First-principles data

bare Mo(110) slab, 1,3-diisopropylimidazol-2-ylidene adsorbed, 1.12 nm² surface unit cell | r²SCAN+rVV10 | shortest distance from the molecule's C to the surface's Mo 2.13 Å | shortest distance from the molecule's N to the surface's Mo 2.11 Å | max. Δd/d$_0$ of the molecule's C-N bonds on adsorption 8 % | total Bader charge of the adsorbed molecule -1.19 e